Computed values

| crystal | symmetry | method | calculated band gap [eV] |
|---|---|---|---|
| barium silver silicide BaAgSi2 | Cmcm, #63 | r²SCAN | 0.00 |
| In2Rh2O7 | Fd-3m | HSE06 | 0.97 |
| lead technetium fluoride PbTcF6 | C2/m, #12 | HSE06 | 4.35 |
| Sr2InUO6 | P21/c | HSE06 | 3.90 |
| lanthanum bismuth fluoride LaBi2F11 | Ibam, #72 | HSE06 | 0.00 |
| SrB2Br8 | C2/c, #15 | HSE06 | 5.53 |
| Mn3O5(OH) | Cm, #8 | HSE06 | 2.19 |
| K3Na2SnBi3 intermetallic | Ibca, #73 | HSE06 | 0.46 |
| KCd(NO2)3 | R3 | HSE06 | 4.14 |
| NaCe(CO3)2 | Pmc2_1, #26 | r2SCAN+U | 1.97 |
| Rb2Ta3S6 | Cmc21 | r²SCAN | 0.00 |
| rubidium plutonium vanadium oxide Rb2Pu3VO12 | C2/m, #12 | r2SCAN+U | 1.15 |